Simulation summary

We ran r²SCAN on the (110) surface of Hf5C4N in I4/m (10.3 Å film) and found that its surface energy is 2.95 J/m2.

We ran vdW-DF on monoclinic MgCdZn2Si2O8 in Pm, no. 6 and found that its mean electron effective mass is 0.33 m_e.

We ran DFT-LDA on a (110)-oriented tetragonal Pt4Ni4Ga surface in I4/mmm, no. 139 (t_film = 11.1 Å) and found that its net magnetic moment is 0.16 μB/atom.

When VCr3Fe5 in Imm2 is calculated with optB86b-vdW (remark: doubtful: it includes the strain energy of another functional's geometry), the formation energy is 0.08 eV/atom.